{"formula": "interstitial H in the Ru(10-10) subsurface", "case": "H coverage 10.1 atoms/nm² (7 per cell), most weakly bound atom at its most stable site 2.15–4.3 Å below the surface, the rest staying adsorbed", "xc": "rev-vdW-DF2", "largest displacement of a host atom (in the cell, from all its H atoms together) [Å]": 0.08, "strain energy of the host lattice (in the cell, from all its H atoms together) [eV]": 0.22}
{"formula": "amorphous Ga-Zn oxide (Ga:Zn = 1:5)", "case": "O atom (neighbours Zn at 1.82 Å (which has 3 O), Zn at 1.94 Å (4 O), Zn at 1.94 Å (4 O); 3.07 Å from the defect) at an O vacancy with one H 2.4 Å away (charge 0; as H on metal; the missing O was bonded to 1 Ga and 3 Zn; the metals nearest to the vacant site are Ga at 1.7 Å, Zn at 2.1 Å, Zn at 2.1 Å, Zn at 2.5 Å and Ga at 3.2 Å)", "xc": "r2SCAN", "remark": "not checked against measurements; a learned potential made the glass; this form is never the stable one in HSE06", "isotropic ¹⁷O hyperfine coupling [MHz]": -34.7, "principal ¹⁷O hyperfine value (smallest in size) [MHz]": -24.7, "principal ¹⁷O hyperfine value (middle in size) [MHz]": -24.9, "principal ¹⁷O hyperfine value (largest in size) [MHz]": -54.5}
{"formula": "GaP", "case": "Au_Ga, charge +1, spin 3/2, about Td symmetry, nucleus: Ga with 4 P at 2.36 Å, 7.7 Å from the atom with the most spin, mean of 12 alike", "xc": "r²SCAN on HSE06 geometries", "remark": "the ground state is unsure; the isotropic part lacks core polarization; in a test radical the isotropic part was over 25% off the all-electron value", "isotropic ⁶⁹Ga hyperfine coupling a [MHz]": 1.10, "axial ⁶⁹Ga hyperfine coupling b (A∥ = a + 2b) [MHz]": 0.61}
{"formula": "amorphous Si2N2O with 1.7 NH2, 3.4 OH and 3.4 NH per nm²", "case": "etch step (*NH)(*O)SiF2 + HF(g) + HF(g) → (*O)SiF3···*NH2 + HF(g) (HF adding across the Si-N back bond, with a second HF as the proton's relay; once the site has reacted with 1 HF), at the Si that starts bonded to F at 1.58, F at 1.60, O at 1.62 and N at 1.68 Å, 1.18 nm² cell", "xc": "transition-state theory on RPBE//r²SCAN+rVV10", "remark": "r2SCAN+rVV10 missed its lab check on barriers; a higher saddle may lie on the way; a proton is already shared or passed in the adsorbed state; its edge-sharing tetrahedra may be unusually reactive; one patch of a glass that a learned potential made; one site of one small amorphous model; the surface is metastable, as it has a lower form", "log10 of the rate constant of crossing the barrier in s⁻¹ (from the adsorbed state, 25 °C)": -12.4, "log10 of the rate constant of crossing the barrier in s⁻¹ (from the adsorbed state, 250 °C)": -1.8, "log10 of the rate constant of crossing the barrier in s⁻¹ (from the adsorbed state, 600 °C)": 3.8}
{"formula": "AlSb (F-43m) at 6.25% Se occupancy of the Sb site (1.1×10²¹ Se atoms per cm³)", "case": "neutral dopants in a periodic supercell, lattice constants fixed at the undoped r2SCAN+rVV10 values, without SOC", "xc": "TASK on r²SCAN geometries", "remark": "the same calculation in HSE06 missed its lab check; the sampled k-points may miss some valleys", "Fermi level above the valence band edge [eV]": 2.261}
{"formula": "interstitial carbon near the interfaces of SiO2 with the two polar faces of 4H-SiC (model 3)", "case": "SiO2 on C-face 4H-SiC(000-1), 0.6 Å from interface 2 into the amorphous SiO2, bonded to 1 C and 1 O (charge +2), bonded to 1 C, 1 H, 1 O and 1 Si (charge -2)", "xc": "TASK", "remark": "one site in one model; includes a wider rearrangement of the stack; a charge may be bound only by the small cell; the same calculation in HSE06 missed its lab check", "effective correlation energy U (charge 0) [eV]": 3.33}
{"formula": "interstitial La in amorphous Na2Si2O5", "case": "EF at midgap", "xc": "r²SCAN+rVV10 on r²SCAN geometries", "remark": "not checked against measurements; a learned potential made the glass", "most stable charge state [e]": 3}
{"formula": "argon segregated at the Cu(111)∥Ru(0001) coincidence interface", "case": "one solute atom per 0.72 nm², with Ru strained -2.7% and -2.7% to fit a 13:12 surface-cell match at 16.1° rotation", "xc": "PBEsol", "remark": "the same calculation in r2SCAN missed its lab check; an idealized interface, with no sites tried inside the Ru; the conductor would break within itself first", "Rice-Wang change in the work of separation per solute atom (negative if embrittling) (solute on the Cu fracture surface) [eV]": -5.33}
{"formula": "amorphous In-Zn oxide (In:Zn = 2:1)", "case": "In atom (bonded to 5 O at 2.04 to 2.21 Å), defect-free, quenched sample 3", "xc": "LAK on r²SCAN geometries", "remark": "such values missed their lab check, which had only other elements; a learned potential made the glass", "quadrupole coupling C_Q of ¹¹⁵In [MHz]": 356}
{"formula": "adsorbed CH2NCH → adsorbed CH2NC + adsorbed H on η2-CuAl(001) with Al/Cu termination, lattice axes labelled so that b < c < a", "xc": "harmonic transition-state theory on r²SCAN+rVV10//rev-vdW-DF2", "remark": "the same calculation in rev-vdW-DF2 missed its lab check on barriers", "log10 of the forward rate constant in s⁻¹ (200 °C)": -1.5, "log10 of the forward rate constant in s⁻¹ (300 °C)": 1.2, "log10 of the forward rate constant in s⁻¹ (400 °C)": 3.1, "log10 of the backward rate constant in s⁻¹ (300 °C, per site at unit coverages)": 6.8}
{"formula": "Al3Pt2", "sg": "No. 164", "case": "N at a vacancy of Pt near Pt on Al's site, replacing one 1a Al atom", "xc": "r2SCAN", "remark": "not checked against measurements", "formation energy relative to that of interstitial N next to a vacancy of Al, vacancy on the 1a Al site [eV]": -0.26}
{"formula": "amorphous Al2O3 surface at a coverage of 7.2 OH per nm²", "case": "surface O atom (bonded to 3 Al, and to Ti of the adsorbate; 1.8 Å below the adsorbate-free surface's top heavy atom) beside intact adsorbed Ti(OiPr)4, areal coverage of 0.45 per square nanometer", "xc": "r²SCAN on r²SCAN+rVV10 geometries", "remark": "one small patch, and a learned potential made the glass; the surface is metastable, as it has a lower form; a bond of the surface opens", "Bader charge of O (ground state) [e]": -1.62, "Bader charge of O (with the core hole, counting its charge) [e]": -0.94}